According to PBEsol, a nanosheet of ordered Sn₀.₅Ge₀.₅Te₂ has a workfunction of 5.0 eV.
According to r²SCAN+rVV10, a nanosheet of ZrSnSe₄ (in-plane εxx = εyy = +1%) has a workfunction of 6.3 eV.
According to HISS, a nanosheet of TiSnTeS₃ (at the lattice parameters of ZrSnTeS₃) (remark: doubtful: this k-mesh is coarse for a metal) has a workfunction of 6.1 eV.
At the r²SCAN+rVV10 level, a sheet of HfSn2Te6 shows a workfunction of 5.5 eV.
According to PBEsol, a sheet of VOCl (+1.2% biaxial strain in its plane) has a workfunction of 5.3 eV.
According to AM05, a sheet of MoTe2 (+0.8% biaxial strain in its plane) has a workfunction of 4.4 eV.